lithium hexahydridoplatinate(IV) (Fm-3m), -2% uniaxial strain parallel to [110] | DFT-PBEsol | theoretical smallest direct gap 4.160 eV
Heusler SnCo<sub>2</sub>Hf (Fm-3m) | PBEsol+DMFT | largest lasting moment of a d shell in the paramagnet 0.519 μB | largest instantaneous moment of a d shell 1.431 μB | mass enhancement of the quasiparticles 1.997